compound  symmetry  system  theory  remark  formation energy E_f [eV]
Mg3Sb2  P-3m1  neutral Sb monovacancy, antimony-rich, 30 atoms/cell  MACE-MPA-0 (machine-learned potential)  -  2.11
Cd2MgZnS3Te  Pm  neutral S self-interstitial, 32-atom supercell, referenced to the pure elements  r²SCAN  -  1.31
C15 TaV2  Fd-3m  neutral Ta monovacancy, vanadium-rich, 24 atoms/cell  LAK  doubtful: it includes the strain energy of another functional's geometry  5.62
ScAlO3  R3c  neutral Sc monovacancy, 40-atom supercell, referenced to the pure elements  r²SCAN  doubtful: it includes the strain energy of another functional's geometry  13.67
TiTaSi4  Amm2  neutral Si monovacancy (site 3 of 4), 30-atom supercell, referenced to the pure elements  PBEsol  -  0.41
zinc-blende GaSb  F-43m  neutral Li interstitial, 32-atom cell, Sb-rich  PBEsol  doubtful  -0.12
w-BN  P63mc  neutral Li at an interstitial site, biaxially strained by +1.5% in the (0001) plane, supercell of 48 atoms, boron-rich  PBE  -  7.15
GeBi2Te4  R-3m  neutral Ge self-interstitial, 28-atom supercell, referenced to the pure elements  rVV10  -  1.78